{"formula": "C2 Ca2 Ni1", "sg": "P3̄m1, #164", "case": "(010)-oriented surface, 4.4 Å film", "xc": "HSE06", "electronic density of states near the Fermi level (within about 0.2 eV) [states/eV per atom]": 0.446}